First-principles data

We ran rev-vdW-DF2 on BaPd₂Ga (space group R3̄m, #166) (-1.5% (0001) biaxial strain) and found that its electronic density of states near the Fermi level (within about 0.2 eV) is 0.469 states/eV per atom and its mean Fermi velocity ⟨v_F⟩ is 5.051 10⁵ m/s.
When CrPt4Au3 (space group I4/mmm) is calculated with PBEsol, the lattice parameter a is 3.958 Å, the lattice constant c is 15.77 Å, the ρ_calc is 19.12 g/cm^3 and the ⟨d_NN⟩ is 2.748 Å.